water-induced Si–C bond rupture in a low-κ organosilicate modeled as a Si(OSiH3)3-CH3 cluster in aqueous solution, 3 further explicit waters, in pure water, an alternative to the lowest path found, associative path by r2SCAN-D4/SMD//B3LYP-D4 (remark: this method missed its lab check) -> overall free-energy barrier ΔG‡ (25 °C, largest climb from the reactants or any earlier minimum) 190.3 kJ mol⁻¹
Mn_4 cluster on the clean m-HfO2(-111) surface, lowest form found, unreacted with the surface by r2SCAN+rVV10 (remark: this method missed its lab check; rests on an intact structure that is metastable against reacting with the surface) -> cluster binding energy per atom vs. separated adatoms on the surface (positive = bound) 0.57 eV, binding energy of one atom to the rest of the adsorbed cluster, relative to an isolated adatom (positive if bound) 1.03 eV
quartz (silica) in P3_221, Os atom occupying a Si lattice site (Os_Si), net spin 3 μB at charge -1 and 2 μB at charge -2, in a metastable form at charge -2 by HISS -> mass-weighted atomic displacement between the relaxed -1 and -2 charge states 2.30 amu^½ Å, maximum displacement of any atom between the q = -1 and q = -2 geometries 0.17 Å
cyclic C(CH2CH3)CH2CH2CH2CH2CH adsorbed on the Mo(111) surface by detailed balance with unit sticking on rev-vdW-DF2 (remark: this method missed its lab check on binding energies) -> log10 of the rate constant for desorption in s⁻¹ at 200 °C 2.5, log10 of the rate constant for desorption in s⁻¹ at 300 °C 5.3, log10 of the rate constant for desorption in s⁻¹ at 400 °C 7.3
InGaZnO4 (amorphous), O atom (bonded to 2 In, 1 Ga and 1 Zn; 3.40 Å from the defect) at an O vacancy holding one H (charge -1; as H on metal; the missing O was bonded to 2 Ga and 1 Zn; nearest metals Ga at 1.9 Å, Zn at 2.5 Å, Ga at 2.9 Å, Ga at 3.1 Å and In at 3.6 Å) by HSE06 on r2SCAN geometries (remark: such values missed their lab check; a learned potential made the glass; metals trap two of the electrons, and in HSE06 such forms are almost never as stable as charge +1; includes a lasting rearrangement of the glass; the sign means little, as η is near 1) -> C_Q(¹⁷O) -3.05 MHz
Al-terminated γ-TiAl(110) with one Ti atom replaced by Ga at a depth of 4.2 Å, indices of the four-atom cell by rev-vdW-DF2 (remark: this method missed its lab check on pure metals) -> formation energy of substitutional Ga at the Ti site relative to GaH3(g) − 3/2 H2(g) and Ti(s) -1.44 eV
a-In-Ga-O (cation ratio In:Ga = 2:1), O atom (bonded to 4 In at 2.08 to 2.42 Å), defect-free, quenched sample 1 by LAK on r2SCAN geometries (remark: such values missed their lab check; a learned potential made the glass) -> C_Q(¹⁷O) 2.80 MHz
I transfer from adsorbed SiH2I to the Si/Ti-terminated C54-TiSi2(131) surface (unit cell with a < b < c) to give SiH2* and I* by optB88-vdW//rev-vdW-DF2 (remark: not checked against measurements) -> energy change of the surface reaction, each species adsorbed on its own -0.72 eV
diamond cubic silicon in Fd-3m, substitutional Al dopant neighboring the O interstitial (Al_Si–O_i), charge 0, spin 1/2, about Cs symmetry, nucleus: Al with 1 O at 1.69 Å and 3 Si at 2.39 to 2.55 Å, part of the defect, 2.55 Å from the atom with the most spin by PBEsol on HSE06 geometries (remark: this charge is never the stable one; probably depends on the cell's size; sensitive to the k-mesh; the isotropic part lacks core polarization) -> isotropic ²⁷Al HFCC 3.20 MHz, ²⁷Al anisotropic hyperfine constant b (A∥ = a + 2b) 8.77 MHz
In-N hydrolysis step in acidic wet etching of InN (modeled by the InCl2(H2O)-NH2 cluster) with aqueous H3O⁺, 3 further explicit waters, etchant at 1 mol/L, hydrolysis by ωB97M-V/SMD//B3LYP-D4 (remark: this method missed its lab check; includes the metal's uptake of water; the metal may hold too few waters) -> electronic energy change on forming the reactant complex from the isolated reactants -117.6 kJ mol⁻¹, electronic energy of the transition state relative to the separated reactants (In-N breaks and H transfer) -52.8 kJ/mol, electronic energy of the post-reaction complex with respect to the separated reactants -88.5 kJ mol⁻¹
AlN (aluminum nitride) in P6_3mc, wurtzite structure, in biaxial tension in (0001), equal strains in the plane, free along its normal by DFT (PBEsol) (remark: past the peak, where the crystal may have given way) -> in-plane Cauchy stress (σ1 + σ2)/2 under 7.2% biaxial strain 20.4 GPa
Cu at the Σ5 (310)[001] symmetric tilt grain boundary in fcc Ir, one solute atom per 0.94 nm² by DFT (r2SCAN) (remark: not checked against measurements) -> FS segregation energy with the solute staying at the site exposed by cleavage, substitutional site in bulk Ir as zero (negative = bound) -0.55 eV
wurtzite Al0.67Sc0.33N with Gd on 16.7% of the cation sites, stress-free, one quasi-random Al24Sc16Gd8N48 cell by DFT (r2SCAN) -> static dielectric constant in the c-plane, strain-clamped 10.92, ε33^S (static) 15.41
hexagonal lanthanum oxide in P-3m1, Ge atom occupying a La lattice site neighboring a N atom occupying an O lattice site (Ge_La–N_O), charge +2, at a 4-fold site of O, C1 symmetry by HSE06 at r2SCAN's lattice (remark: further local modes may be missing) -> bond length r(N–O) in the defect centre 1.488 Å
interstitial O2 molecule in amorphous In-Ga-Zn oxide (In:Ga:Zn = 1:3:2), at a site beside a void where it rests at charge 0 as a triplet O2 molecule, with O bonded to no metal, and O bonded to no metal, Fermi level at the conduction band minimum, against O2 gas by HISS (remark: a learned potential made the glass; not checked against measurements, and a related check on crystals missed; without dispersion; one site in one model) -> formation energy in charge state 0 1.04 eV, formation energy in charge state -1 -0.72 eV, formation energy in charge state -2 -1.24 eV
polar orthorhombic (Pca21) ZrO2, (111) film at -2% biaxial strain, single domain, axis 1 the long one and 3 along the polarization as counted from fluorite by DFT (PBEsol) (remark: not checked against measurements) -> piezoelectric charge constant d33,f of a clamped film, perpendicular to the film plane -3.43 pm/V
dissociative attachment of a free electron to RuS3 (gas phase, products RuS2⁻ and S) by CCSD(T)//ωB97X-D3(BJ) (remark: not checked against measurements; some of this molecule's thresholds have a large triples correction; a ground state's spin is unsure) -> reaction threshold energy from thermochemistry at 0 K 1.63 eV
the gas-phase ion-pair formation e⁻ + SiMe3(nPr) → SiMe2(nPr)⁺ + CH3⁻ + e⁻ by ωB97M-V//ωB97X-D3(BJ) (remark: not checked against measurements) -> reaction threshold energy from thermochemistry at 0 K 9.83 eV
isolated neutral C–N atom pair, lowest electronic state found, head-on collision, by centre-of-mass energy by scalar-relativistic r2SCAN (remark: not checked against measurements) -> distance of closest approach at 1 eV 0.879 Å, distance of closest approach at 3 eV 0.857 Å, distance of closest approach at 10 eV 0.800 Å, distance of closest approach at 30 eV 0.701 Å, distance of closest approach at 100 eV 0.542 Å, distance of closest approach at 300 eV 0.3576 Å
Si–N bond-breaking reaction between HF and Si(NH2)F2-NHSiH3 (silicon nitride in the cluster approximation) under aqueous conditions, 3 further explicit waters, etchant at 1 mol/L, associative path by LC-ωPBE-D3(BJ)/SMD//B3LYP-D4 (remark: this method missed its lab check) -> relative Gibbs energy of the pre-reactive complex (25 °C, separated reactants as zero) 25.0 kJ mol⁻¹, G(TS1) − ΣG(isolated reactants) at 25 °C (Si–F bond formation and 4 H transfers) 42.0 kJ mol⁻¹, relative Gibbs energy of intermediate 1 (adduct, 25 °C, separated reactants = 0) -44.2 kJ mol⁻¹, G_rel(TS2) at 25 °C (Si–O bond making, isolated reactants = 0) -14.8 kJ mol⁻¹, relative Gibbs energy of the adduct INT2 (25 °C, separated reactants as zero) -30.2 kJ mol⁻¹, Gibbs energy ΔG of transition state 3 (involving 3 hydrogen transfers) at 25 °C referenced to the reactants at infinite separation -15.4 kJ mol⁻¹
planar-constrained hexagonal h-GaN with 33.3% of the cations replaced by In, clamped to the wurtzite phase's (0001) plane at +1% biaxial strain, one quasi-random Ga32In16N48 cell by r2SCAN+rVV10 (remark: not checked against measurements) -> cell parameter a 3.328 Å, c lattice parameter 5.140 Å
a single Pt adatom at a close-packed step of Cu(100) by DFT (PBEsol) -> E_step − E_terrace (adatom at the lower step edge) -0.549 eV
ZrO2 (Pca2₁) doped with Ti at 6.25% of the cation sublattice, (111) film at +2% biaxial strain, one quasi-random Zr30Ti2O64 cell, uniform polarization reversal with oxygen crossing the cation planes, through Pbcm by DFT (PBEsol) (remark: the same calculation in r2SCAN+rVV10 missed its lab check; real films switch at far lower fields) -> intrinsic switching field from the maximum slope of the energy path, forward 13.4 MV/cm, intrinsic Ec from the steepest slope of the path (backward) 14.3 MV/cm
Cl-covered Si(001)-2×1, reaction AsH3(g) + Cl* → AsH2* + HCl(g) (exchange with a surface group; the two bonds swap partners) at a surface Ge atom next to Ge, 2.36 nm² cell by transition-state theory on ωB97M-V//r2SCAN+rVV10 with a CCSD(T) cluster correction (remark: not checked against measurements) -> lg(r/s⁻¹) per free surface site, gas → TS, 1 Torr, 400 °C -3.4, lg(r/s⁻¹) per free surface site, gas → TS, 1 Torr, 600 °C -2.1, lg(r/s⁻¹) per free surface site, gas → TS, 1 Torr, 800 °C -1.2, lg(r/s⁻¹) per free surface site, gas → TS, 1 Torr, 1000 °C -0.5